First-principles data

ZrInH (P-6m2) by r2SCAN => enthalpy of formation -0.50 eV atom⁻¹
Na2Ta2O5F2 (Cm) by r2SCAN => theoretical density 6.06 g/cm³, energy above the lowest-energy combination of other phases 33 meV atom⁻¹, E_coh per atom 6.14 eV atom⁻¹; vs experiment: Na2Ta2O5F2 (β, C2/m): density 6.02 g/cm³ (direct density measurement)
AuCN (P6mm) by HSE06 => calculated VBM–CBM gap 1.72 eV
Cs2Hg3Sn2S8 (P-1) by r²SCAN+rVV10 => electron density-of-states effective mass 0.34 mₑ, lightest principal electron mass 0.23 mₑ, largest principal value of the conduction-band effective mass tensor 0.52 mₑ, energy separation to the next conduction band at the CBM 0.71 eV, hole DOS mass 2.30 mₑ, hole effective mass in the lightest direction 0.72 mₑ
Na5Mg2Sb6 (P4mm), no spin by r2SCAN => enthalpy of formation -0.42 eV atom⁻¹
YSbO2I2 (Cm) by optB86b-vdW => enthalpy of formation -1.90 eV atom⁻¹
HgHf(BO3)2 (R-3) by HSE06 => calculated VBM–CBM gap 4.02 eV
UTc3C (Pm-3m) by r²SCAN, from the optical spectrum => intraband plasma energy ħω_p 4.52 eV